formula, system, functional, remark, result
wurtzite Al0.75Sc0.25N with Hf on 12.5% of the cation sites and compensating vacancies on 4.17% of the cation sites, "stress-free, one quasi-random Al28Sc12Hf6N48 cell, lowest unconstrained path found for polarization reversal in 48 formula units", LDA, not checked against measurements, barrier height for polarization switching 24.0 meV per formula unit
"polar orthorhombic (Pca21) HfO2 with Gd on 6.25% of the cation sites, Ce on 3.12% of the cation sites and compensating vacancies on 1.56% of the O sites", "stress-free, one quasi-random Hf29Gd2CeO63 cell, uniform polarization reversal with the polar and spacer layers swapping roles", r2SCAN, not checked against measurements; another path to the same state is lower, barrier height for polarization switching 64.4 meV per formula unit
Y-doped wurtzite AlN with Y on 4.17% of cation sites, "zero pressure, single Al46Y2N48 SQS realization, uniform (no nucleation or domain walls) switching through the layered hexagonal structure", LDA, not checked against measurements, barrier height for polarization switching 188.6 meV per formula unit; end-point energy difference of the switching path (final minus initial) at fixed dopant arrangement 0.0 meV per formula unit
"Hf0.5Zr0.5O2 with niobium on 12.5% of its cation sites and charge-compensating vacancies on 3.12% of its cation sites, in the polar orthorhombic Pca2_1 phase", "zero stress, single Zr14Hf13Nb4O64 SQS, homogeneous polarization switching via the tetragonal phase", PBEsol, "not checked against measurements; the band's highest image may be no saddle; the tetragonal structure is no minimum here, so the path may pass by others", barrier height for polarization switching 55.5 meV per formula unit
La-doped wurtzite Al0.75Sc0.25N with La on 16.7% of cation sites, "(0001) epitaxial film, biaxial strain of -2%, alloy modelled by one Al28Sc12La8N48 SQS, spatially uniform P reversal passing through hexagonal BN-like layers", PBEsol, not checked against measurements, barrier height for polarization switching 363.7 meV per formula unit; end-point energy difference of the switching path (final minus initial) at fixed dopant arrangement -6.3 meV per formula unit; spontaneous polarization Ps (half the switched charge along c) 113.7 μC/cm²
polar Pca2₁ HfO2 containing Mg on 3.12% of cation sites together with compensating O-site vacancies on 1.56% of O sites, "-2% biaxially strained (001) film, disorder represented by a single Hf31MgO63 SQS, concerted polarization flip, polar and spacer layers exchanging roles", r²SCAN+rVV10, not checked against measurements, barrier height for polarization switching 83.7 meV per formula unit; end-point energy difference of the switching path (final minus initial) at fixed dopant arrangement 24.6 meV per formula unit; spontaneous polarization Ps (half the switched charge along c) 57.0 μC/cm²
polar Pca2₁ ZrO2 containing Sc on 6.25% of cation sites together with compensating O-site vacancies on 1.56% of O sites, "(111) epitaxial film, +1% biaxial strain, alloy modeled by one Zr30Sc2O63 SQS, polarization reversal of 32 formula units along the lowest path found without constraints", r2SCAN, not checked against measurements, barrier height for polarization switching 26.6 meV per formula unit
wurtzite AlN with Zn on 12.5% of the cation sites and compensating vacancies on 4.17% of the N sites, "stress-free, one quasi-random Al42Zn6N46 cell, lowest unconstrained path found for polarization reversal in 48 formula units", r²SCAN+rVV10, not checked against measurements, barrier height for polarization switching 78.5 meV per formula unit